Crystal & Symmetry & System & Theory & Mean linear thermal expansion from 300 K to 1600 K in dynamics under a universal potential [10⁻⁶/K] & Largest less least expansion among the cell's axes, from 300 K to 1600 K, in dynamics under a universal potential [10⁻⁶/K] \\
\hline
TiVB4 & P6/mmm & temperature: 1600 & PET-MAD & 10.4 & 5.6 \\
NiNpB₄ & Pbam, orthorhombic & temperature: 1600 & PET-OMat & 11.7 & 8.6 \\